We ran r2SCAN on HSE06 geometries on the Li_Al–H_i pair in wurtzite aluminum nitride (charge +1, spin 1, about Cs symmetry, nucleus: N with 3 Al at 1.90 to 1.94 Å and 1 Li at 2.03 Å, with the most spin, mean of 2 alike) (remark: the ground state is unsure) and found that its e²Qq/h (¹⁴N) is 5.17 MHz and its site spin magnetisation (Voronoi-cell integration) is 0.695 electrons.

When the Al_B–B_N pair in h-boron nitride in No. 194 (at the measured lattice, charge +3, spin 1/2, about Cs symmetry, nucleus: N with 3 B at 1.52 Å and 1 Al at 1.98 Å, 4.0 Å from the atom with the most spin) is calculated with r2SCAN on HSE06 geometries, the e²Qq/h (¹⁴N) is 0.54 MHz and the site spin magnetisation (Voronoi-cell integration) is 0.020 electrons.

When Au_Ga in alpha-gallium nitride (charge +1, spin 3/2, about C3v symmetry, nucleus: N with 4 Ga at 1.94 to 1.95 Å, 4.92 Å from the atom with the most spin, mean of 3 alike) is calculated with r2SCAN on HSE06 geometries, the e²Qq/h (¹⁴N) is 0.17 MHz and the site spin magnetisation (Voronoi-cell integration) is 0.028 electrons.